{"compound": "CoPdSi2", "space_group": "Pmn21", "system": "2 + 2 superlattice", "method": "HSE", "calculated band gap Eg [eV]": 0.00}
{"compound": "Sr4CdInSi2", "space_group": "Pmm2", "system": "2 + 2 superlattice", "method": "WC", "calculated band gap Eg [eV]": 0.00}
{"compound": "LaPrCu2O6", "space_group": "R-3", "system": "2 + 2 superlattice", "method": "PBEsol+DMFT", "remark": "4f levels left out", "calculated band gap Eg [eV]": 0.00}
{"compound": "Li2Au2SeS", "space_group": "Amm2", "system": "1 + 1 superlattice", "method": "WC", "calculated band gap Eg [eV]": 1.01}
{"compound": "GeInBiSe", "space_group": "P3m1", "method": "B3LYP", "remark": "doubtful: the result may owe much to the strain of another method's geometry", "calculated band gap Eg [eV]": 0.92}
{"compound": "Co2AsTe2", "system": "2D sheet, two layers, parallel, Te over Te", "method": "rVV10", "calculated band gap Eg [eV]": 0.00}
{"compound": "Mg2Hg4S4TeSe", "space_group": "Cm", "method": "r²SCAN", "calculated band gap Eg [eV]": 0.68}
{"compound": "Ni4CuAgPb2", "space_group": "P21/m", "system": "2 + 2 superlattice", "method": "vdW-DF2", "calculated band gap Eg [eV]": 0.00}
{"compound": "Zn2C3", "space_group": "C2/m", "method": "HSEsol", "calculated band gap Eg [eV]": 1.13}
{"compound": "TiTaCo", "space_group": "Fmmm", "method": "DFT-LDA", "calculated band gap Eg [eV]": 0.00}
{"compound": "SrLaNO", "space_group": "R3m", "method": "HSE", "calculated band gap Eg [eV]": 2.68}
{"compound": "Sr2Pt4SnGeSi2", "space_group": "P-4m2", "system": "1 + 1 superlattice", "method": "WC", "calculated band gap Eg [eV]": 0.00}
{"compound": "RuSn2", "space_group": "I4/mcm", "method": "GGA-PBEsol", "calculated band gap Eg [eV]": 0.00}
{"compound": "Ca2PN3", "space_group": "Cmc21", "method": "r²SCAN", "calculated band gap Eg [eV]": 2.69}
{"compound": "BaSr3In4P4", "space_group": "I4mm", "method": "SCAN+rVV10", "calculated band gap Eg [eV]": 0.00}
{"compound": "rutile-type calcium dibromide", "method": "HSE06@PBE", "calculated band gap Eg [eV]": 5.82}
{"compound": "Zn2InGaP2O2", "space_group": "Pm", "system": "2 + 2 superlattice", "method": "HSE", "remark": "doubtful", "calculated band gap Eg [eV]": 0.20}
{"compound": "TiSeHBr", "space_group": "R3m", "method": "DD-r2SCANH", "calculated band gap Eg [eV]": 1.93}
{"compound": "chalcopyrite CuBSe2", "method": "B3LYP", "calculated band gap Eg [eV]": 2.94}
{"compound": "InBiTe2", "space_group": "R-3m", "method": "HSEsol", "calculated band gap Eg [eV]": 0.00}
{"compound": "Ti2Si", "space_group": "I4/mcm", "method": "GGA-PBEsol", "calculated band gap Eg [eV]": 0.00}
{"compound": "TiTaRuCo3", "space_group": "R3m", "method": "r2SCAN+rVV10", "calculated band gap Eg [eV]": 0.00}
{"compound": "YSe2 (yttrium diselenide)", "space_group": "Immm", "method": "DFT-LDA", "calculated band gap Eg [eV]": 0.00}
{"compound": "Na2SiO3 (disodium metasilicate)", "space_group": "Cmc21", "method": "DFT-LDA", "calculated band gap Eg [eV]": 4.09}